First-principles data

At the rev-vdW-DF2 with spin-orbit coupling level, a bilayer of GaSe-type GaInS2 (S-In-Ga-S from the bottom) on ZrS2 in AbC BccB stacking (stacking written from the bottom layer up, anion sites capitalized, lattice mismatch fully accommodated by strain) (remark: not checked against measurements) shows a computed band gap of 1.14 eV. At the r2SCAN meta-GGA level, an Au-for-In substitution (Au_In) in bixbyite In2O3 (on In bonded to 6 O at 2.18 Å on average, magnetization 0 μB per cell at charge +2 and 1 μB per cell at charge +1) (remark: one charge is never the lowest (negative U); such values missed their lab check) shows a relaxation energy (charge +2, from the geometry of charge +1) of 1.06 eV, a Huang Rhys factor (charge +2, from the geometry of charge +1) of 21, an effective phonon energy (charge +2, along the +2/+1 configuration coordinate) of 46 meV and an effective phonon energy (charge +1, along the +2/+1 configuration coordinate) of 35 meV. At the RPBE on r2SCAN geometries level, dissolved Pd in TaC (No. 225) (chemical potentials bounded by the elemental phases or spontaneous vacancy formation, competing compounds not considered) (remark: the same calculation in r2SCAN missed its lab check) shows an equilibrium activation energy of diffusion by C vacancies, from its most stable site (Ta-rich) of 2.93 eV and an equilibrium activation energy of diffusion by C vacancies, from its most stable site (C-rich) of 4.02 eV. At the r2SCAN meta-GGA level, a Ge dangling bond (backed by three Ge) near the interface of GeO2 on Ge(110) (0.7 Å into the Ge from interface 2) (remark: one site in one model; the same calculation in HSE06 failed its lab check on Si and SiC) shows an effective correlation energy U (charge 0) of 0.35 eV.